Calculated properties

hybrid DFT (HSE06) run on rhombohedral BiFeO3, platinum incorporated on the iron sublattice, 1/8 substitution (remark: doubtful: it includes the strain energy of another functional's geometry) finished: substitutional energy = 4.63 eV
hybrid DFT (HSE06) run on La4GePTe2 (P2/m), sulfur incorporated on the phosphorus sublattice, 1/4 substitution finished: substitutional energy = -0.95 eV
DFT (PBEsol) run on YCuF6 (R-3), Cd substituting for Cu, 1 in 4 finished: substitutional energy = -0.17 eV
DFT (PBEsol) run on ScZrTe (P4/nmm), W substituting for Sc, 1 in 8 finished: substitutional energy = 3.76 eV
hybrid DFT (HSE06) run on ZrTaCoSi2 (I-4m2), Fe substituting for Co, 1 in 5 (remark: doubtful: it includes the strain energy of another functional's geometry) finished: substitutional energy = 0.16 eV
hybrid DFT (HSE06) run on Rb7Au5O2 (Immm), fluorine incorporated on the oxygen sublattice, 1/4 substitution (remark: doubtful: it includes the strain energy of another functional's geometry) finished: substitutional energy = -1.35 eV
vdW-DF3-opt2 run on Ca2Pt2In3Sn (Cm), zirconium incorporated on the calcium sublattice (next to 8 In, 3 Pt and 2 Sn), 1/8 substitution (remark: doubtful: it includes the strain energy of another functional's geometry) finished: substitutional energy = 1.12 eV
hybrid DFT (HSE06) run on 4H-ZnS, beryllium incorporated on the zinc sublattice (site 1 of 2), 1/16 substitution finished: substitutional energy = -0.16 eV
DFT (PBEsol) run on ilmenite CdSnO3 (R-3), ruthenium incorporated on the cadmium sublattice, 1/8 substitution finished: substitutional energy = 2.94 eV
r2SCAN+D3(BJ) run on MgAg2In (Fm-3m), Au substituting for Ag, 1 in 16 (remark: doubtful: it includes the strain energy of another functional's geometry) finished: substitutional energy = -0.56 eV
DFT (r2SCAN) run on Ba2CaMg3 (P4/mmm), strontium incorporated on the calcium sublattice, 1/4 substitution finished: substitutional energy = 0.04 eV
SevenNet-l3i5 (machine-learned potential) run on Ti5Se8 (C2/m), S substituting for Se (site 3 of 3), 1 in 16 finished: substitutional energy = -0.37 eV
DFT (r2SCAN) run on BaPtAuAs2 (Cmme), rubidium incorporated on the barium sublattice, 1/6 substitution finished: substitutional energy = 2.31 eV
DFT-LDA run on In2Ga6AsSb7 (P1), Mg substituting for In (site 2 of 2), 1 in 6 finished: substitutional energy = -0.06 eV
OFR2 run on Zr3CN2 (P-6m2), silicon incorporated on the carbon sublattice, 1/6 substitution (remark: doubtful: it includes the strain energy of another functional's geometry) finished: substitutional energy = 3.12 eV
PET-MAD-S 1.6+D3(BJ) (machine-learned potential) run on Sn3GeSSe7 (P3m1), tellurium incorporated on the selenium sublattice (site 7 of 7), 1/28 substitution finished: substitutional energy = 0.66 eV